aqueous-phase Si–O bond scission by HF + H3O⁺ in the SiO2 model cluster SiF3-OSiF3, 3 more waters included explicitly, 1 mol dm⁻³ etchant with its components already associated, proceeds associatively, not by the lowest path found by ωB97M-V/SMD//B3LYP-D4 (remark: this method missed its lab check) → Gibbs energy barrier at 25 °C (largest rise from the reactants or any minimum reached first) 47.1 kJ/mol